DFT results

HSE06 with spin–orbit coupling gives electrons in beta-SrSi2 in I41/amd a Seebeck coefficient at 900 K (doping 1e+18 per cm³) of -3 μV/K, a Seebeck coefficient at 900 K (doping 1e+19 per cm³) of -3 μV/K, a Seebeck coefficient at 900 K (doping 1e+20 per cm³) of -4 μV/K and a Seebeck coefficient at 900 K (doping 1e+21 per cm³) of -4 μV/K.